Within DFT (LDA), polar orthorhombic (Pca21) ZrO2 with N on 3.12% of the anion sites and H on 3.12% of the anion sites (stress-free, Zr32O60N2H2 cell, uniform polarization reversal through the tetragonal structure) (remark: not checked against measurements) is found to have a switching barrier of 30.5 meV per formula unit, an energy of the reversed state relative to the start, with the dopants left in place of 0.1 meV per formula unit and a spontaneous polarization (half the charge switched along c) of 52.9 μC/cm².